Simulation summary

crystal	symmetry	theory	computed band gap [eV]
monoclinic HfK2F6	C2/c, No. 15	DD-RSH-CAM with spin-orbit coupling	12.95